DFT results

SiC in P63mc, 6H polytype, in shear on (0001) along [1-100], other stresses relaxed
functional: DFT-r2SCAN
distance between the Si-C neighbours that the load stretches most (at 0% shear strain): 1.884 Å
distance between the Si-C neighbours that the load stretches most (at 1.4% shear strain): 1.889 Å
distance between the Si-C neighbours that the load stretches most (at 3.5% shear strain): 1.897 Å
distance between the Si-C neighbours that the load stretches most (at 7% shear strain): 1.912 Å
distance between the Si-C neighbours that the load stretches most (at 10.5% shear strain): 1.927 Å
distance between the Si-C neighbours that the load stretches most (at 14% shear strain): 1.945 Å